Fe<sub>13</sub>Si<sub>3</sub> (Pm-3m, No. 221)
functional: PBEsol+DMFT at 600 K with a fixed double counting, paramagnetic
band gap of the paramagnetic state from DMFT: 0.0 eV
maximum instantaneous local moment along a single axis (DMFT): 2.59 μB
largest long-lived local moment along one axis in paramagnetic DMFT: 2.30 μB